r2SCAN predicts that the KLaTe2(10-17) surface in R-3m has a γ_surf of 0.34 J/m2.
r2SCAN gives the W3Ni2N(100) surface in P4_132 (no spin) a γ_surf of 2.95 J/m2.
r2SCAN predicts that the cubic lead magnesium tungstate(110) surface has a γ_surf of 0.83 J/m2.
PBEsol gives the (010) surface of silver metasilicate (Ag2SiO3) in P2_12_12_1 a γ_surf of 0.69 J/m2.
PBEsol gives the (110) surface of silver orthosilicate (Ag4SiO4) in P4_2/n a γ_surf of 0.65 J/m2.
r2SCAN gives the Zr5Al3(100) surface in I4/mcm a γ_surf of 1.98 J/m2.
r2SCAN predicts that the Li3Ni4Cu(010) surface in Pmna has a γ_surf of 1.31 J/m2.
r2SCAN+rVV10 gives the Bi3OTe3(21-31) surface in P6_3/m a γ_surf of 0.40 J/m2.